HSEsol run on In5Sn (space group R32), (10-10) surface, 8.2 Å film finished: work function Φ = 4.01 eV
DFT (r2SCAN) run on Sn₄RhLa₂ (space group Amm2), (010)-oriented surface, 11.5 Å film finished: work function Φ = 3.68 eV
r2SCAN+SOC run on NbZr₅C₅ (space group C2/m), (100)-oriented surface, 14.7 Å film finished: work function Φ = 3.32 eV
DFT (r2SCAN) run on AgNiSe₃, (010)-oriented film, about 12 Å thick (on the ordered crystal's own axes) finished: work function Φ = 5.26 eV